Calculated properties

## Ti2NiAs in P21/m, (010) surface, 3.6 Å film
HSE06 hybrid DFT results
mean density of states in a window of roughly ±0.2 eV centred on E_F: 0.651 states/eV per atom

## In3Al2N2P3 in Imm2
r2SCAN-L results
calculated E_gap: 0.54 eV

## perovskite GdNiO3(100) surface in Pnma, film thickness 10.9 Å
DFT (PBEsol) results
average nearest-neighbour interatomic distance: 1.963 Å
slab thickness between the outermost nuclei: 10.02 Å
minimum distance between any two atoms: 1.824 Å

## CaCoGa4 in Pmma, neutral Co vacancy, 24-atom cell, from the pure elements
DFT-LDA results
remark: doubtful: it includes the strain energy of another functional's geometry
formation energy E_f: 1.30 eV

## trigonal CsCrVCl6 in P312, neutral lithium interstitial defect (Li_{i}), calculated in a cell of 27 atoms
r2SCAN meta-GGA results
net μ_spin per cell: 19 μB
maximum site-projected spin moment: 3.209 μB

## rhombohedral Mg4Pt2PdAg in R-3m
DFT (PBEsol) results
cell volume per atom: 15.9 Å³/atom

## Ru3Co3Ge2Si4 in Amm2, neutral Co-on-Ru antisite (next to 4 Co, 2 Ge, 2 Ru and 6 Si), 36-atom cell, from the pure elements
r2SCAN meta-GGA results
formation energy E_f: 0.48 eV

## tetragonal Sc5Ag4Sn in P4/mmm
HSE06 hybrid DFT results
calculated E_gap: 0.00 eV

## InGaS2 in P63mc, sheet, 3 layers
vdW-DF-cx results
remark: doubtful
E_vac − E_CBM: 5.03 eV

## orthorhombic HfIrPtNi in Pmmm
PBEsol+DMFT results
maximum dynamically screened moment of a d shell in the paramagnetic state: 0.221 μB
largest unscreened (instantaneous) d-shell local moment: 1.055 μB

## InGa5AlSb7 in Cm
r2SCAN+SOC results
calculated largest energy gap near the Fermi level: 0.261 eV
calculated E_gap (HOMO-LUMO): 0.261 eV

## MoSi2-type Cr2Al, chromium-site zinc (Zn_{Cr}), 1/18 substitution
HSE06 hybrid DFT results
substitution energy E_sub: -0.15 eV

## orthorhombic ordered In0.8Ga0.2P0.6As0.4(100) surface in Imm2, film thickness 4.1 Å
DFT (PBEsol) results
surface energy per unit area: 0.52 J m⁻²

## C54 TiSi2, titanium-site magnesium (Mg_{Ti}), Mg doping level: 12.5%
r2SCAN meta-GGA results
lattice parameter a: 4.782 Å
cell length b: 8.290 Å
c-axis lattice parameter: 8.608 Å
average distance from the impurity site to the 10 nearest atoms: 2.782 Å
relative change in mean atomic volume: 1.863 %

## Rh3Al in P4/mbm, Cd substituting for Al, 1 in 8
HSE06 hybrid DFT results
remark: doubtful: it includes the strain energy of another functional's geometry
substitution energy E_sub: 3.26 eV

## trigonal Au3Ag5In4 in P3m1, neutral gold on the silver site (Au_{Ag}) (next to 6 Ag and 6 In), 48-atom supercell, elemental reference states
HSE06 hybrid DFT results
remark: doubtful: it includes the strain energy of another functional's geometry
formation energy E_f: -0.27 eV

## ReSTe in I-4m2
r2SCAN+D3(BJ) results
calculated largest energy gap near the Fermi level: 0.282 eV
calculated E_gap (HOMO-LUMO): 0.282 eV

## L12 NbRu3 in Pm-3m, ruthenium-site chromium (Cr_{Ru}), 1/24 substitution
HSE06 hybrid DFT results
remark: doubtful
net μ_spin per cell: 0.518 μB

## L12 Cu3Al in Pm-3m
WC results
mean density of states in a window of roughly ±0.4 eV centred on E_F: 0.301 states/eV per atom

## CsIF in I4/mmm, (110) surface, 12.3 Å film
PBEsol+D3 results
surface energy per unit area: 0.19 J m⁻²

## tetragonal CaTaNO2 in I4/mcm, neutral calcium on the tantalum site (Ca_{Ta}), 40-atom supercell, elemental reference states
r2SCAN meta-GGA results
formation energy E_f: 7.03 eV

## hexagonal Y3O in P6_322, neutral nitrogen interstitial defect (N_{i}), calculated in a cell of 24 atoms
DFT (PBEsol) results
mean density of states in a window of roughly ±0.4 eV centred on E_F: 1.076 states/eV per atom

## orthorhombic TaW3Se6Te2 in Pmm2
optB88-vdW results
remark: doubtful: it includes the strain energy of another functional's geometry
formation energy per atom: -0.44 eV atom⁻¹

## orthorhombic Ta3Pd(100) surface in Cmmm, film thickness 10.3 Å
DFT (PBEsol) results
calculated E_gap: 0.00 eV

## tetragonal ordered Si4Sn2.5Ge0.5C in I-42m
PET-MAD-S 1.6 (machine-learned potential) results
remark: doubtful: the cell and its end members may not have kept one structure
mixing energy relative to Si4CGe3 and Si4CSn3 in the P-4m2 structure: 14.91 meV/atom

## delafossite CuGaO2, copper-site palladium (Pd_{Cu}), Pd doping level: 14.3%
HSE06 hybrid DFT results
calculated E_gap (HOMO-LUMO): 0.927 eV
net μ_spin per cell: 1 μB
maximum site-projected spin moment: 0.459 μB

## trigonal RbLiPdF6 in P312
PET-MAD-S 1.6 (machine-learned potential) results
formation energy per atom: -2.32 eV atom⁻¹

## rhombohedral FeCoPtNi in R3m
EAM (force field) results
frequency of the lowest Γ-point optical mode (negative values denote imaginary frequencies): 60.03 cm⁻¹

## monoclinic Mo3ScCo8 in C2, well-separated dopants
HSE06 hybrid DFT results
mean density of states in a window of roughly ±0.4 eV centred on E_F: 0.437 states/eV per atom
spin polarization near the Fermi level: 18.69 %
net μ_spin per cell: 29.38 μB
maximum site-projected spin moment: 2.247 μB

## Ca5Ga2Al in Fmmm, neutral He interstitial, 32-atom cell
DFT (PBEsol) results
mean density of states in a window of roughly ±0.4 eV centred on E_F: 0.826 states/eV per atom

## CaCuBi in P31m, neutral Bi-on-Ca antisite, 27-atom cell, from the pure elements
HSE06 hybrid DFT results
remark: doubtful: it includes the strain energy of another functional's geometry
formation energy E_f: 3.33 eV

## tetragonal YVO4 in I4_1/amd, yttrium-site palladium (Pd_{Y}), 1/8 substitution
r2SCAN meta-GGA results
net μ_spin per cell: 1 μB
maximum site-projected spin moment: 0.591 μB